Computed values

An O atom (neighbours Ga at 1.83 Å (which has 4 O), In at 2.15 Å (6 O), In at 2.16 Å (5 O); 2.68 Å from the defect) at interstitial H (charge -1; as H on metal; nearest metals Zn at 1.7 Å, In at 1.9 Å, Zn at 2.6 Å, Ga at 2.8 Å and Ga at 3.0 Å) in amorphous InGaZnO₄ cooled from the melt at 270 K/ps was studied in r²SCAN ΔSCF (remark: not checked against measurements; a learned potential made the glass; usually not the lowest form at this charge; without the cell's charged background, about 0.2 eV higher per unit of positive charge), where its O 1s core-level binding energy shift relative to the O average in the defect-free film equals -0.50 eV.